La2Sc8AlInN12 (C2/m) by PBEsol (remark: doubtful: the cell and its end members may not have kept one structure) => energy relative to the composition-weighted average of LaSc4InN6 and LaSc4AlN6 in their C2/m forms 2.446 meV/atom